CCSD(T)-corrected RPA+rSE//r2SCAN+rVV10 predicts that NH3 adsorbed on α-cristobalite SiO2(101) with 4.9 Si-CH3 per nm² (coverage 0.61 per nm², intact) (remark: not checked against measurements) has an energy of adsorption, negative when adsorption is favorable of -0.22 eV.